Computed values

HSE06 run on N on Si's site near the interface of pseudomorphic Si0.75Ge0.25 on Si(001), 3.1 Å from interface 1 on the Si0.75Ge0.25 side (remark: one site in one model; shallow levels aren't counted) finished: stable charge state q at EF = EV (Si0.75Ge0.25) = 1 e, stable defect charge state at EF = EC of Si0.75Ge0.25 = -1 e
HISS run on Si dangling bond (backed by three Si) with added S near the interface of SiO2 on Si0.75Ge0.25(001) strained to Si, 0.8 Å from interface 2 on the Si0.75Ge0.25 side (remark: one site in one model; shallow levels aren't counted; a lower structure may be missing; the passivant also bonds to other atoms; the defect moves or rebonds away from this site; a nearby site is lower) finished: stable charge state q at EF = EV (Si0.75Ge0.25) = 1 e, stable defect charge state at EF = EC of Si0.75Ge0.25 = 0.00 e
r²SCAN run on V_Si near the interface of HfO2/SiO2 on Si0.75Ge0.25(001) strained to Si, d = 7.3 Å from interface 4 on the Si0.75Ge0.25 side, lower Si0.75Ge0.25 (001) face contacting SiO2, 1×Ge + 3×Si coordination (remark: one site in one model; shallow levels aren't counted; a nearby site is lower; a lower state of another sort isn't counted; includes a wider rearrangement of the stack) finished: stable charge state q at EF = EV (Si0.75Ge0.25) = 0.00 e, stable defect charge state at EF = EC of Si0.75Ge0.25 = -2 e